{"compound": "Nb-V compound NbV₅", "space_group": "P-3m1, no. 164", "system": "+1% uniaxial strain parallel to [0001]", "method": "HLE17", "DOS within ~0.2 eV of EF [states/eV per atom]": 1.970}
{"compound": "W-Mo-Ru-Ag compound WMoRu₅Ag", "space_group": "Amm2, no. 38", "system": "(001)-plane biaxial strain: +1.6%", "method": "DFT (PBEsol)", "remark": "doubtful: the average over energy may be far from the value at the Fermi level itself, and can even change the other way", "DOS within ~0.2 eV of EF [states/eV per atom]": 0.802}
{"compound": "Eu₄Sb₂O", "space_group": "I4/mmm, no. 139", "system": "+2.4% biaxial (001) strain at constant perpendicular cell length", "method": "r2SCAN meta-GGA", "remark": "doubtful: the average over energy may be far from the value at the Fermi level itself, and can even change the other way", "DOS within ~0.2 eV of EF [states/eV per atom]": 0.376}
{"compound": "rock-salt indium(II) telluride", "system": "under uniaxial strain of +2.4% in the [111] direction, other dimensions fixed", "method": "HSE06 hybrid DFT", "DOS within ~0.2 eV of EF [states/eV per atom]": 0.452, "average vF [10⁵ m/s]": 10.15}
{"compound": "La-Cu-Au-Sn compound La₂CuAu₃Sn₄", "space_group": "P-4m2, no. 115", "system": "(110)-plane biaxial strain: -1.6%", "method": "DFT (PBEsol)", "DOS within ~0.2 eV of EF [states/eV per atom]": 0.384, "strain energy [meV/atom]": 5.423, "⟨σ∥⟩ (tension positive) [GPa]": -2.247}
{"compound": "HfZrIr6B", "space_group": "F-43m", "system": "+3% biaxial strain in the (001) plane", "method": "rSCAN", "DOS within ~0.2 eV of EF [states/eV per atom]": 0.404}
{"compound": "MoW₂S₄Se₂", "space_group": "P-3m1, no. 164", "method": "HSE06 hybrid DFT", "DOS within ~0.2 eV of EF [states/eV per atom]": 0.267}
{"compound": "Hf8W", "space_group": "I4/mmm", "method": "AM05", "DOS within ~0.2 eV of EF [states/eV per atom]": 1.536}
{"compound": "V-Rh compound VRh", "space_group": "Cmmm, no. 65", "system": "-2.25% uniaxial strain parallel to [010]", "method": "vdW-DF3-opt2", "DOS within ~0.2 eV of EF [states/eV per atom]": 0.821, "average vF [10⁵ m/s]": 2.690}
{"compound": "Ti-Co-Al compound Ti₂Co₃Al₃", "space_group": "P4mm, no. 99", "method": "revTPSS", "DOS within ~0.2 eV of EF [states/eV per atom]": 0.590}
{"compound": "Mn-Pd compound MnPd₃", "space_group": "P6₃/mmc, no. 194", "method": "DFT (PBEsol)", "DOS within ~0.2 eV of EF [states/eV per atom]": 1.052, "shear modulus (VRH average) [GPa]": 53.58, "E_VRH [GPa]": 146.2, "single-crystal elastic constant C11 [GPa]": 259.8, "single-crystal elastic constant C12 [GPa]": 150.5, "single-crystal elastic constant C13 [GPa]": 126.2}
{"compound": "bismuth ruthenium iron oxide Bi₂RuFeO₆", "space_group": "R-3m, no. 166", "method": "rSCAN", "DOS within ~0.2 eV of EF [states/eV per atom]": 0.294, "electron spin polarization in an energy window around EF [%]": -100, "max. atomic spin moment ms [μB]": 3.958}
{"compound": "TaMoSi₂C₄", "space_group": "P3m1, no. 156", "method": "DFT (PBEsol)", "DOS within ~0.2 eV of EF [states/eV per atom]": 0.423, "shear modulus (VRH average) [GPa]": 81.97, "E_VRH [GPa]": 218.1, "single-crystal elastic constant C11 [GPa]": 372.7, "single-crystal elastic constant C12 [GPa]": 131.7, "single-crystal elastic constant C13 [GPa]": 129.7}
{"compound": "Mo-Ag-Ni-Al compound Mo₂Ag₂NiAl₃", "space_group": "P4mm, no. 99", "method": "HISS", "DOS within ~0.2 eV of EF [states/eV per atom]": 0.229, "electron spin polarization in an energy window around EF [%]": -14.43, "max. atomic spin moment ms [μB]": 1.911}
{"compound": "Sr-Pt-Sn compound SrPtSn₃", "space_group": "I4mm, no. 107", "system": "lattice fixed to that of SrPtGe₃", "method": "DFT (PBEsol)", "DOS within ~0.2 eV of EF [states/eV per atom]": 0.268}
{"compound": "In3S4", "space_group": "C2/m", "method": "OFR2", "DOS within ~0.2 eV of EF [states/eV per atom]": 0.169, "energy relative to the Fd-3m phase [meV/atom]": -1.39}
{"compound": "Zr-Pt-Ni-In compound Zr₂PtNi₃In₂", "space_group": "P-4m2, no. 115", "method": "DFT-LDA", "DOS within ~0.2 eV of EF [states/eV per atom]": 0.737}
{"compound": "Mo-Rh compound MoRh₈", "space_group": "I4/mmm, no. 139", "system": "(001)-plane biaxial strain: -3%", "method": "MS-B86bl", "DOS within ~0.2 eV of EF [states/eV per atom]": 0.956}
{"compound": "V2CSb", "space_group": "P63/mmc", "system": "+1.5% biaxial strain in the (0001) plane", "method": "DFT-LDA", "DOS within ~0.2 eV of EF [states/eV per atom]": 1.012}
{"compound": "cubic PbVO₃", "method": "SCAN", "DOS within ~0.2 eV of EF [states/eV per atom]": 0.303, "electron spin polarization in an energy window around EF [%]": 99.66}
{"compound": "UNi2Si2", "space_group": "P4/nmm", "method": "r2SCAN meta-GGA", "DOS within ~0.2 eV of EF [states/eV per atom]": 0.782, "electron spin polarization in an energy window around EF [%]": 30.51, "max. atomic spin moment ms [μB]": 1.981}
{"compound": "Mn-Fe-Co compound MnFe₃Co", "space_group": "I4mm, no. 107", "method": "r2SCAN meta-GGA", "remark": "doubtful: the run may have ended in a false, metastable or unconverged electronic or spin state", "DOS within ~0.2 eV of EF [states/eV per atom]": 0.431, "electron spin polarization in an energy window around EF [%]": 35.28, "max. atomic spin moment ms [μB]": 2.967}
{"compound": "vanadium zinc aluminum carbide V₄ZnAlC₂", "space_group": "P-6m2, no. 187", "method": "OFR2", "DOS within ~0.2 eV of EF [states/eV per atom]": 0.606}
{"compound": "Au-Ag-In compound Au₄Ag₂In₃", "space_group": "C2/m, no. 12", "method": "HSE06 hybrid DFT", "DOS within ~0.2 eV of EF [states/eV per atom]": 0.259}